compound & case & functional & remark & result \\
\hline
Ga-site-doped InGaZnO4 (R3m, Zr/(Zr + Ga) = 4 at.%, N_Zr = 4.9×10²⁰ cm⁻³) & Ga and Zn ordered into separate layers, periodic impurities in the neutral charge state, lattice vectors from r2SCAN before doping, SOC off & r²SCAN & not checked against measurements & Fermi level above the conduction band edge (undoped host with as many electrons in rigid bands) 0.788 eV; density of states at the Fermi level (undoped host with as many electrons in rigid bands) 1.1e+21 per eV per cm³ \\
bare TiN(100) slab & reaction Mo(PhEt)2 → C16H19Mo* + H* (by C-H scission, on the surface's metal atoms; Mo(PhEt)2 = bis(ethylbenzene)molybdenum) at a full inhibitor layer of acetylacetone (enol) (bound by Hacac → C5H7O2* + ½ H2; 3.4 per nm²), less one molecule per cell,, cell footprint 1.78 nm², gas pressure set to 10 Pa & transition-state theory on rev-vdW-DF2//r²SCAN+rVV10 & not checked against measurements; a product has no bond to the surface, and might desorb; its electronic state is in doubt; with estimated vibrations & log10 of the reverse rate constant in s⁻¹ (250 °C) 7.1 \\